| compound | space group | case | functional | remark | result |
|---|---|---|---|---|---|
| Ti2NbSi2 | P4/mbm | - | HSE12s+SOC | - | calculated band gap 0.00 eV |
| InNaSTe | Cc | - | r²SCAN | - | volume 31.8 Å³/atom |
| TiIrCuAl | F-43m | - | r²SCAN | - | energy of formation -0.72 eV/atom |
| Sr2CoZnO2Se2 | P3m1 | -1.5% uniaxial strain along [11-20] | HSE | not the ground state | largest spin moment on one atom 2.464 μB; energy relative to the unstrained cell 1.222 meV/atom; uniaxial stress, positive in tension -1.265 GPa |